Compound  Space group  Theory  Remark  E_f [eV atom⁻¹]
TaSi6C3Ge4  R3m  r2SCAN  -  0.30
Hf2FeIr  P4/mmm  LDA  doubtful: it includes the strain energy of another functional's geometry  -0.67